We ran r²SCAN+rVV10 on monoclinic Cs3HoSe6Y2 [#12] and found that its effective mass of holes in the a direction is 0.56 m_0, its b-axis hole effective mass is 0.56 m_0 and its effective mass of holes along c* is 4.0 m_0.
We ran r²SCAN+rVV10 on monoclinic Br2Cl2Na2Sr [#12] and found that its mean Bader basin volume V_Bader of Na is 9.6 Å³, its mean Bader basin volume V_Bader of Sr is 19.3 Å³, its mean Bader basin volume V_Bader of Br is 43.7 Å³ and its mean Bader basin volume V_Bader of Cl is 36.7 Å³.
When triclinic Fe7O8 [#2] is calculated with r²SCAN+U, the elastic stiffness constant C45 is 2.1 GPa, the elastic stiffness constant C46 is 3.2 GPa and the elastic stiffness constant C56 is 6.2 GPa.
When orthorhombic In2Ir2NiZnZr3 [#38] is calculated with DFT (r2SCAN), the plasma energy is 2.76 eV, the root mean square (RMS) electron velocity on the Fermi surface is 2.87 ×10⁵ m/s, the ρ·λ is 20.6 ×10⁻¹⁶ Ω m², the lowest free-carrier plasma energy is 1.77 eV, the highest plasma frequency ωp in any direction is 3.96 eV and the product of bulk resistivity and mean free path (ρ0λ) along the optimal axis is 10.8 ×10⁻¹⁶ Ω m².